Within PBEsol on HSE06 geometries, Hf-site Y next to Hf-site Lu in baddeleyite-type HfO₂ (charge -1, spin 1/2, about C1 symmetry, nucleus: O with 2 Hf at 1.99 to 2.11 Å and 1 Y at 2.17 Å, 2.92 Å from the atom with the most spin) (remark: this charge is never the stable one) is found to have an isotropic hyperfine parameter a for ¹⁷O of -4.30 MHz, a ¹⁷O anisotropic HFCC A_aniso (A∥ = A_iso + 2A_aniso) of -7.41 MHz, a quadrupolar coupling constant χ of oxygen-17 of -1.13 MHz and a site spin magnetisation (Voronoi-cell integration) of 0.048 electrons.
Within DD-PBE0 on HSE06 geometries, Al-site Si next to O-site Cl in α-Al₂O₃ (charge +1, spin 1/2, about C1 symmetry, nucleus: O with 1 Si at 1.72 Å and 3 Al at 1.89 to 2.15 Å, 1.72 Å from the atom with the most spin) (remark: this charge is never the stable one) is found to have an isotropic hyperfine parameter a for ¹⁷O of -65.6 MHz, a ¹⁷O anisotropic HFCC A_aniso (A∥ = A_iso + 2A_aniso) of -7.02 MHz and a site spin magnetisation (Voronoi-cell integration) of 0.044 electrons.
Zr-site Ti next to Zr-site Ca in monoclinic O₂Zr (charge -1, spin 1/2, about C1 symmetry, nucleus: O with 1 Ti at 1.86 Å, 1 Zr at 2.14 Å and 1 Ca at 2.56 Å, 2.17 Å from the atom with the most spin) was studied in r²SCAN on HSE06 geometries (remark: this charge is never the stable one; in a test radical the isotropic part was over 25% off the all-electron value), where its isotropic hyperfine parameter a for ¹⁷O equals -67.4 MHz and its ¹⁷O anisotropic HFCC A_aniso (A∥ = A_iso + 2A_aniso) equals -60.3 MHz.